Within PBEsol ΔSCF on r²SCAN+rVV10 geometries, a C atom (bonded to H, N and C) of intact adsorbed pyrrole on amorphous SiO$_{2}$ after drying, with 1.4 free OH/nm² and exposed, strained Si centers (adsorbed at a surface density of 0.69 × 10¹⁴ per cm²) (remark: not checked against measurements; one small patch, and a learned potential made the glass; the surface is metastable, as it has a lower form; less sure, as electrons probably drifted into a level that the hole pulls down) is found to have a core-level C 1s binding-energy shift (relative to C bonded to H, N and C in gaseous pyrrole) of 1.77 eV.
Within PBEsol ΔSCF on r²SCAN+rVV10 geometries, a C atom (in CH3; bonded to 3 H, and to 3 Mo of the surface) of the adsorbed product of the step SiMe3* → SiMe2* + Me* (earlier: SiMe3(NMe2) dissociates at its bond to NMe2) on uncovered (110) face of molybdenum (adsorbed at a surface density of 0.89 × 10¹⁴ per cm²) (remark: not checked against measurements; the product may have lower forms) is found to have a core-level C 1s binding-energy shift (relative to C bonded to 3 H and Si in gaseous SiMe3(NMe2), after adding the adsorbate-free surface's work function) of -0.64 eV.
A C atom (in C6H5CoO; bonded to O and Co, and to 3 Ir of the surface) of reacted CoCp(CO)2 (split into C6H5CoO (on Ir) and CO (on Ir)) on Ir(111)-(2×2) with 0.25 ML of O in fcc sites (adsorbed at a surface density of 0.98 × 10¹⁴ per cm²) was studied in RPBE ΔSCF on r²SCAN+rVV10 geometries (remark: not checked against measurements; other products may be lower), where its core-level C 1s binding-energy shift (relative to C bonded to O and Co in gaseous CoCp(CO)2, after adding the adsorbate-free surface's work function) equals -1.48 eV.
Within HSE06 ΔSCF on r²SCAN+rVV10 geometries, a C atom (bonded to 3 C and Pt) of intact adsorbed Pt(MeCp)Me3 on Al$_{2}$O$_{3}$(0001) (α phase, clean surface) (adsorbed at a surface density of 0.73 × 10¹⁴ per cm²) (remark: not checked against measurements) is found to have a core-level C 1s binding-energy shift (relative to C bonded to 3 C and Pt in gaseous Pt(MeCp)Me3) of 0.10 eV.
Within HSE06 ΔSCF on r²SCAN+rVV10 geometries, a C atom (bonded to 3 H and N; one of 6 alike) of intact adsorbed HfCp(NMe2)3 on amorphous HfO$_{2}$ surface with OH at an areal density of 6.7 nm⁻² (adsorbed at a surface density of 0.84 × 10¹⁴ per cm²) (remark: not checked against measurements; one small patch, and a learned potential made the glass; at best metastable, as a reacted form is lower; a bond of the surface opens) is found to have a core-level C 1s binding-energy shift (relative to C bonded to 3 H and N in gaseous HfCp(NMe2)3) of -0.69 eV.
A C atom (bonded to H and 2 C; one of 5 alike) of intact adsorbed aniline on 0.25 ML O(hcp)/Ru(0001)-(2×2) (adsorbed at a surface density of 0.99 × 10¹⁴ per cm²) was studied in RPBE ΔSCF on r²SCAN+rVV10 geometries (remark: not checked against measurements), where its core-level C 1s binding-energy shift (relative to C bonded to H and 2 C in gaseous aniline, 1.39 and 1.39 Å from its heavy neighbours, after adding the adsorbate-free surface's work function) equals -0.63 eV.
Within r²SCAN ΔSCF on r²SCAN+rVV10 geometries, a C atom (bonded to 3 H and C; one of 3 alike) of intact adsorbed GaEt3 on bare NiSi(010), in the setting Pnma, whose b is the shortest axis (coverage 0.89 per nm²) (remark: not checked against measurements; the thin slab distorts; the surface is metastable, as it has a lower form; partly dissociated, with a bond stretched by over 18%; at best metastable, as a reacted form is lower) is found to have a core-level C 1s binding-energy shift (relative to C bonded to 3 H and C in gaseous GaEt3, after adding the adsorbate-free surface's work function) of -1.48 eV, an initial-state part of the C 1s shift (relative to C bonded to 3 H and C in gaseous GaEt3, after adding the adsorbate-free surface's work function) of 0.60 eV and a final-state (screening) part of the C 1s shift (relative to C bonded to 3 H and C in gaseous GaEt3, after adding the adsorbate-free surface's work function) of -2.08 eV.
A C atom (in C6H17N2OZr; bonded to 2 H, N and C; one of 2 alike) of the adsorbed product of the step O-Zr(NEtMe)3* + H2O → O-Zr(NEtMe)2(OH)* + HNEtMe (earlier: Zr(NEtMe)4 binds at O-H and loses NEtMe as HNEtMe) on amorphous InGaZnO$_{4}$ surface with OH at an areal density of 6.9 nm⁻² (adsorbed at a surface density of 0.86 × 10¹⁴ per cm²) was studied in HSE06 ΔSCF on r²SCAN+rVV10 geometries (remark: not checked against measurements; one small patch, and a learned potential made the glass; the surface is metastable, as it has a lower form; the product may have lower forms), where its core-level C 1s binding-energy shift (relative to C bonded to 2 H, N and C in gaseous Zr(NEtMe)4) equals -0.23 eV.
Within HSE06 ΔSCF on r²SCAN+rVV10 geometries, a C atom (bonded to 2 H and 2 C; one of 2 alike) of intact adsorbed butanal on amorphous Si3N4 with 4.3 NH2 and 4.3 NH per nm² (coverage 0.86 per nm²) (remark: not checked against measurements; one small patch, and a learned potential made the glass; the surface is metastable, as it has a lower form; at best metastable, as a reacted form is lower) is found to have a core-level C 1s binding-energy shift (relative to C bonded to 2 H and 2 C in gaseous butanal, 1.52 and 1.52 Å from its heavy neighbours) of -1.33 eV.
Within r²SCAN ΔSCF on r²SCAN+rVV10 geometries, a C atom (in CHO2; bonded to H and 2 O) of reacted HCOOH (split into CHO2 (on Si) and H (on Si)) on clean Si(100)-p(2×2) surface with asymmetric dimers (adsorbed at a surface density of 0.85 × 10¹⁴ per cm²) (remark: not checked against measurements; other products may be lower; less sure, as electrons probably drifted into a level that the hole pulls down) is found to have a core-level C 1s binding-energy shift (relative to C bonded to H and 2 O in gaseous HCOOH) of -2.72 eV and a final-state (screening) part of the C 1s shift (relative to C bonded to H and 2 O in gaseous HCOOH) of -3.08 eV.
Within RPBE ΔSCF on r²SCAN+rVV10 geometries, a C atom (bonded to H and 2 N; C-N 1.33 to 1.35 Å) of intact adsorbed 1,2,4-triazole on bare TiN(100) (coverage 0.86 per nm²) (remark: not checked against measurements) is found to have a core-level C 1s binding-energy shift (relative to C bonded to H and 2 N in gaseous triazole, 1.32 and 1.36 Å from its heavy neighbours, after adding the adsorbate-free surface's work function) of -2.97 eV.